formula	space group	case	method	remark	result
monoclinic Zr<sub>2</sub>Hf<sub>3</sub>C<sub>2</sub>N<sub>3</sub>	C2/m, no. 12	titanium on the hafnium site (next to 3 C and 3 N), 1 out of 9	HSE03	-	D(E) averaged from about 0.4 eV below to about 0.4 eV above E<sub>F</sub> 0.199 states/eV per atom
tetragonal Cu<sub>2</sub>Ti<sub>3</sub>	I4/mmm, no. 139	(110) surface, 8.7 Å thick	HISS	doubtful: it includes the strain energy of another functional's geometry	surface energy σ 1.92 J/m^2
orthorhombic TlMgKSiTe<sub>4</sub>	I222, no. 23	bromine on the tellurium site, 1 out of 16	vdW-DF-C09	doubtful: it includes the strain energy of another functional's geometry	substitution energy E<sub>sub</sub> -0.40 eV
tetragonal MoBi<sub>2</sub>O<sub>6</sub>	P4<sub>2</sub>/mnm, no. 136	niobium on the molybdenum site, 1 out of 4	PET-OMAD-S (machine-learned potential)	-	substitution energy E<sub>sub</sub> -1.79 eV
trigonal Nb<sub>2</sub>TiPtS<sub>8</sub>	P3m1, no. 156	-	HISS	-	D(E) averaged from about 0.4 eV below to about 0.4 eV above E<sub>F</sub> 0.291 states/eV per atom
hexagonal SnV	P6/mmm, no. 191	(10-11) surface, 7.6 Å thick	HISS	-	D(E) averaged from about 0.2 eV below to about 0.2 eV above E<sub>F</sub> 0.372 states/eV per atom
IrB	-	(11-20) film, about 14 Å thick, with Rh for the outermost Ir	HSE06	-	calculated VBM–CBM gap 0.00 eV
tetragonal GaPdMg	I4mm, no. 107	(100) surface, 8.1 Å thick	r2SCAN+rVV10	doubtful: it includes the strain energy of another functional's geometry	surface energy σ 1.52 J/m^2